ZnO(10-10) (wurtzite, clean surface), surface Zn atom (bonded to H and 3 O; level with the adsorbate-free surface's top heavy atom) beside reacted Si2H6 (split into H4Si2 (on O and Zn) and 2 × H (on Zn)), coverage = 0.75/nm2 by r²SCAN ΔSCF on r²SCAN+rVV10 geometries (remark: its lab check passed, but had no case like this; its calibration, in a metal, may not carry over; other products may be lower) -> binding energy Eb of the zinc 2p3/2 level with respect to the vacuum level of the surface without adsorbates (calibrated to one measured line) 1026.44 eV
MoCp(CO)2(NO) adsorbed on Mo(110) precovered with 4.6 NH per nm², 1.75 nm² of surface per periodic cell by RPBE//rev-vdW-DF2 (remark: the same calculation in rev-vdW-DF2 missed its lab check on clean surfaces; an adsorbed state may be short-lived; it may split as it lands) -> E_ads − E_ads(clean surface), positive if weaker 0.93 eV
α-cristobalite SiO2(101) with a single-silanol density of 4.9 nm⁻², band of the Hf-N stretch of N bonded to two C and Hf (mixed with the skeletal bend at N bonded to two C and Hf; the lower in wavenumber of 2 such; one mode per cell) at the reacting site after the step O-H* + HfCp(NMe2)3 → O-Hf(C5H5)(NMe2)2* + HNMe2, cell covering 1.6 square nanometres by PBEsol (remark: not checked against measurements; the product may have lower forms; rough, from few k-points) -> IIR per cell (in-plane, x + y) 12 km/mol
Ni2Al3 (P-3m1), Ni-site Fe (FeNi), Δμi ≤ 0 and vacancy E_f ≥ 0 as the only bounds on the rich limits, no limits from other compounds by r2SCAN (remark: not checked against measurements) -> heat of solution of bulk iron at the Ni-rich limit 1.60 eV, heat of solution of bulk iron at the Al-rich limit 0.00 eV
surface step TiCl4* + SiI3* → TiCl3* + SiClI3* at the Si-terminated (021) surface of C49-phase TiSi2 (axes a < c < b) by rev-vdW-DF2 (remark: this method puts whole depositions too far uphill; the surface itself rearranges; an adsorbate has partly split) -> reaction energy with each species adsorbed separately 0.32 eV
wz-CdS (P6_3mc) with I substituting on 6.25% of the S sites, 1.2×10²¹ cm⁻³, periodic impurity array (q = 0), undoped r2SCAN+rVV10 latt. params., w/o SOC by r2SCAN (remark: not checked against measurements) -> electron Fermi energy (EF − Ec) with the donors replaced by host atoms and their electrons compensated by jellium 1.357 eV
LiF surface with (100) orientation, ligand transfer F* + SiBr(CH3)3 → Br* + SiF(CH3)3, which hands Br to a top Li atom (originally bonded to 5 F), simulation cell with a 1.18 nm² cross-section parallel to the surface by r²SCAN+rVV10 -> change in zero-point energy from the adsorbed state to the transition state -0.01 eV, difference in zero-point vibrational energy between the transition state and the separated reactants -0.02 eV, ΔZPE_ads (before reaction) 0 eV
amorphous In-Ga-Zn-O (In:Ga:Zn = 1:1:2), O atom (of a hydroxyl; neighbours Zn at 2.01 Å (which has 4 O), Zn at 2.02 Å (4 O), Zn at 2.03 Å (3 O); H at 0.987 Å; 0.99 Å from the defect) at interstitial H (charge -1; as a hydroxyl; nearest metals Zn at 2.4 Å, Zn at 2.4 Å, Zn at 2.5 Å, Zn at 2.8 Å and In at 2.9 Å) by LAK on r²SCAN geometries (remark: such values missed their lab check; a learned potential made the glass; it may ionize in a larger cell; metals trap two of the electrons, and in HSE06 such forms are almost never as stable as charge +1; includes a lasting rearrangement of the glass) -> ¹⁷O C_Q -5.64 MHz, EFG tensor asymmetry 0.13
gas-phase reaction In(iPr-amd)3 + H2O → In(OH)(iPr-amd)2 + HiPr-amd, iPr-amd: N,N'-diisopropylacetamidinato by transition-state theory on ωB97M-V//PBE0-D3(BJ) (remark: not checked against measurements; the saddle lies below the separated products; the barrier from the reactants' complex may be much higher) -> log10 of the pseudo-first-order rate coefficient (s⁻¹) at 200 °C under 100 Pa of the co-reactant 0.8, log10 of the pseudo-first-order rate coefficient (s⁻¹) at 300 °C under 100 Pa of the co-reactant 1.0, log10 of the pseudo-first-order rate coefficient (s⁻¹) at 400 °C under 100 Pa of the co-reactant 1.1
C vacancy with added 4 H near the interface of SiO2 on the polar faces of 4H-SiC, d = 3.8 Å into 4H-SiC, interface 1: SiO2/Si-face 4H-SiC(0001) by HISS (remark: one site in one model; not checked against measurements) -> binding energy against dissociation into 4 free H atoms (positive = bound), with charge +2 conserved 8.13 eV, binding energy against dissociation into 4 free H atoms (positive = bound), with charge +1 conserved 7.99 eV, binding energy against dissociation into 4 free H atoms (positive = bound), with charge 0 conserved 10.05 eV, binding energy (positive if bound) relative to 4 free H atoms (Fermi level at the VBM of 4H-SiC) 8.13 eV, binding energy (positive if bound) relative to 4 free H atoms (Fermi level at mid-gap of 4H-SiC) 9.93 eV, binding energy (positive if bound) relative to 4 free H atoms (Fermi level at the CBM of 4H-SiC) 8.76 eV
a-InZnO (In:Zn = 5:1), O atom (of those within 4 Å) whose 1s level changes most at an O vacancy holding one H (charge -1; with two electrons trapped on metals) by HSE06 ΔSCF on r²SCAN geometries (remark: not checked against measurements; a learned potential made the glass; most sites may ionize in a larger cell; some sites aren't minima in HSE06; most sites are probably less stable than at charge +1) -> O 1s XPS BE shift variability between sites (1 SD, n = 13) 0.33 eV
2H-AlN, Al-site Ge neighboring Al-site Be (GeAl–BeAl), charge 0, atom: Be with 4 N at 1.80 to 1.92 Å, part of the defect by r²SCAN ΔSCF (remark: such values missed their lab check, which had only other elements) -> Be 1s core-level binding energy shift relative to substitutional Be on the Al site in charge state -1 0.57 eV